DFT (PBE) predicts that the neutral nitrogen vacancy (VN) in scandium indium nitride ScInN2 (space group R-3m, rhombohedral) (28-atom cell) (remark: doubtful) has a net spin magnetic moment per cell of 0.069 μB and a largest on-site spin moment of 0.004 μB.